Task: estimate the TASK result for H_i near the pseudomorphic Si$_{0.5}$Ge$_{0.5}$/Si(001) interface (1.4 Å into the Si from interface 1, bonded to 2 Si at charge +1, bonded to 1 Si at charge -1) (remark: one site in one model; a metastable level in HSE06; the same calculation in HSE06 missed its lab check).
Answer: Fermi level position above the Si$_{0.5}$Ge$_{0.5}$ VBM where the stable charge state changes between +1 and 0 0.30 eV